compound; system; method; remark; width of a shear domain wall in the Frenkel–Kontorova model [nm]
bilayer of H-MoSeTe (Se-Mo-Te from the bottom) on H-MoSeTe (Te-Mo-Se from the bottom) sliding from AbA BcB to AbA CaC stacking; site order: bottom to top, uppercase = anion; LDA; the same calculation in r2SCAN+rVV10 missed its lab check; 3.18